Formula; Case; Method; Remark; d(H_ads–Si_surf), shortest [Å]; h(Co) of the precursor above the uppermost heavy atom of the unperturbed layer [Å]; net molecular charge in the adsorbed state (Bader partitioning) [e]
amorphous SiO₂ with 4.1 OH/nm²; "dicarbonyl(cyclopentadienyl)cobalt adsorbed on a full inhibitor layer of bis(dimethylamino)dimethylsilane (bound by SiMe2(NMe2)2 + H* → SiC4H12N* + C2H7N; 2.1 per nm²), 1.45 nm² cell"; r2SCAN+rVV10; "one patch of a glass that a learned potential made; the slab has a lower form"; 3.04; 1.1; 0.00